transition-state theory on rev-vdW-DF2//r2SCAN+rVV10 run on amorphous SiO2 surface with an OH density of 4.1 nm⁻², tetrakis(dimethylamido)hafnium adsorbed on a full inhibitor layer of butyltrihydroxysilane (bound by Si(nBu)(OH)3 + H* → SiC4H11O2* + H2O; 2.8 per nm²), surface cell area 1.45 nm², p = 10 Pa (remark: not checked against measurements; one patch of a glass that a learned potential made; the slab has a lower form; with estimated vibrations) finished: log10 of the equilibrium site occupancy (fraction of sites) by the intact molecule at 250 °C, neglecting reactions = -7.7
transition-state theory on optB88-vdW//r2SCAN+rVV10 run on β-Si3N4(0001) with 6.0 OH/nm² and 6.0 NH/nm², (cyclopentadienyl)trimethoxohafnium adsorbed, surface cell area 1.50 nm², p = 10 Pa (remark: not checked against measurements; the slab has a lower form) finished: log10 of the equilibrium site occupancy (fraction of sites) by the intact molecule at 250 °C, neglecting reactions = -5.5
transition-state theory on r2SCAN+rVV10 run on bare W(110), methoxo(methyl)bis(methylcyclopentadienyl)hafnium adsorbed on a full inhibitor layer of butanal (bound by butanal → C4H7O* + ½ H2; 4.0 per nm²), 1.48 nm² cell, gas at 10 Pa (remark: not checked against measurements; with estimated vibrations) finished: log10 of the equilibrium site occupancy (fraction of sites) by the intact molecule at 250 °C, neglecting reactions = -8.3
transition-state theory on r2SCAN+rVV10 run on bare Ru(0001), pentanenitrile adsorbed, 1.01 nm² cell, gas at 10 Pa finished: log10 of the equilibrium site occupancy (fraction of sites) by the intact molecule at 250 °C, neglecting reactions = 0.0